Calculated properties

Within PBEsol, a neutral tungsten vacancy (V_{W}) in CsO9W3 [P6/mmm] (26-atom host supercell) is found to have a mean outward NN displacement Δr around the defect of 0.394 Å and a maximum host-atom displacement of 0.756 Å.
Within PBEsol, CdO2Pd [Pmna] is found to have a Voigt–Reuss–Hill shear modulus of 18.36 GPa, an E_Hill of 52.77 GPa, a Poisson's ratio from the Hill-averaged bulk and shear moduli of 0.437, a longitudinal wave velocity of the polycrystalline aggregate of 4.698 km s⁻¹ and a transverse wave speed c_T in a polycrystalline solid of 1.569 km s⁻¹.
A lead-for-antimony substitution (Pb_{Sb}) in S4SbV [P-6m2] (1/4 substitution) was studied in LDA (remark: doubtful: it includes the strain energy of another functional's geometry), where its ΔE_sub equals 0.27 eV.
N2STi2 [Cmc2_1] was studied in PBE, where its cell volume per atom equals 18.5 Å³ per atom.
A neutral arsenic-on-indium antisite (As_{In}) (site 1 of 6) in AsIn3PSb [Pm] (24-site supercell, all Δμ = 0 relative to the elemental phases) was studied in PET-OMAD-S (machine-learned potential), where its defect formation enthalpy ΔH_f equals 1.17 eV.
A tellurium-for-selenium substitution (Te_{Se}) in a sheet of NbSSe (1/12 substitution) was studied in PBEsol, where its a-axis length equals 3.363 Å, its out-of-plane distance between the outermost atoms equals 3.553 Å, its mean dopant-site bond length (CN = 3) equals 2.789 Å and its per-atom area change ΔA/A_0 equals 0.330 %.
Within PBEsol, an antimony-for-tellurium substitution (Sb_{Te}) (site 2 of 5) in In7Te10 [R32] (1/20 substitution) (remark: doubtful) is found to have a ΔE_sub of 0.75 eV.
a (110)-oriented zinc-blende AsGa surface [F-43m] (t_film = 16.0 Å) was studied in AM05, where its specific surface energy equals 0.66 J m-2. Measurements on it find a surface energy of 0.76 J/m² (single crystal, (110) face, double cantilever beam).
GaInNSb [P3m1] was studied in MACE-MPA-0 (machine-learned potential) (remark: without LO-TO splitting), where its highest-frequency Γ mode without LO–TO splitting equals 457 cm⁻¹.
a (10-10)-oriented Au2CuSn3 surface [P-3m1] (t_film = 3.7 Å) was studied in PBEsol, where its specific surface energy equals 0.67 J m-2.
A (010)-oriented slab of Au2CsRbSe2 (ca. 11 Å thick, in the ordered crystal's own setting, outermost Rb sites occupied by K) was studied in PBE, where its electron affinity (EA) equals 2.59 eV.
a (11-20)-oriented AlAsB2P2 surface [P3m1] (t_film = 10.0 Å) was studied in PBEsol, where its WF equals 4.63 eV.
Within MACE-MPA-0+D3(BJ) (machine-learned potential), CdPbTe2 [R3m] (remark: doubtful: it relaxed to a cell whose proportions differ from the given one's by over 8%) is found to have a Voigt–Reuss–Hill shear modulus of 6.12 GPa, an E_Hill of 16.88 GPa, a C11 of 41.20 GPa, a C12 of 21.79 GPa, a C13 of 12.01 GPa and a C33 of 36.59 GPa.
A silver-for-tin substitution (Ag_{Sn}) in GeO4Sn [P-42_1m] (1/4 substitution) was studied in WC (remark: doubtful), where its total spin moment m_s of the cell equals 0.500 μB and its largest on-site spin moment equals 0.169 μB.
AlCu2InO4 [P-3m1] was studied in MACE-MPA-0 (machine-learned potential), where its cell volume per atom equals 12.3 Å³ per atom.
Within HSE06, an atomically thin sheet of BiO4PS4Ta2 [Cm] (2L) (remark: doubtful) is found to have an electron affinity (EA) of 3.67 eV.